Calculated properties

Within DFT (PBEsol), InGaN2 (space group R-3m, rhombohedral) (ε_biax = -2% in the (0001) plane) is found to have a lattice constant a of 3.076 Å, a lattice constant c of 15.61 Å, a density of 8.283 g/cm³, a mean distance to the nearest neighbour of 2.165 Å, a shortest distance from Ga to its first shell of neighbours of 2.127 Å and a longest distance from Ga to its first shell of neighbours of 2.127 Å.